First-principles data

At the r2SCAN level, MgPdCuGa intermetallic [F$\bar{4}$3m] shows a plasma frequency of 8.33 eV, a rms Fermi velocity of 11.6 ×10⁵ m/s and a resistivity times mean free path of 8.25 ×10⁻¹⁶ Ω m².

According to HSE06, the silver manganese sulfide Ag$_{2}$MnS$_{3}$ [Cc] has a theoretical band gap of 0.0 eV.

According to r2SCAN, the scandium manganese cobalt boride ScMnCoB$_{2}$ [I$\bar{4}$m2] has an interband ε2 (3 eV) of 15 and an interband ε2 (5 eV) of 7.6.

At the r²SCAN+rVV10 level, C20H18I4N4O2 [P-1] shows an elastic constant (C11) of 130 GPa, an elastic constant (C12) of 4.7 GPa, an elastic constant (C13) of 12.1 GPa, an elastic constant (C22) of 12.1 GPa, an elastic constant (C23) of 10.2 GPa and an elastic constant (C33) of 26.1 GPa.

According to r2SCAN, MnFeGa [Pnma] has a largest spin moment within a sphere of 3.44 μB, a mean spin splitting in the top 1 eV of filled states of 0.047 eV, a mean spin splitting in the bottom 1 eV of empty states of 0.095 eV, a largest spin polarisation of a current of 18 % and a best other order less best altermagnet of 11 meV per magnetic atom.

According to r2SCAN, ScNbNi$_{6}$ intermetallic [Pmm2] has an interband ε2 (3 eV) of 20 and an interband ε2 (5 eV) of 9.0.

According to r2SCAN, Mg$_{2}$PtBi intermetallic [P4/mmm] has an elastic constant (C11) of 86.1 GPa, an elastic constant (C12) of 83.1 GPa, an elastic constant (C13) of 49.8 GPa, an elastic constant (C33) of 66.1 GPa, an elastic constant (C44) of 2.5 GPa and an elastic constant (C66) of 26.8 GPa.

At the r2SCAN level, Ti2PS [R3m] shows an absorption of a small sphere in water (400 to 700 nm) of 21 μm²/μm³ and an absorption of a small sphere in water (700 to 1350 nm) of 6.2 μm²/μm³.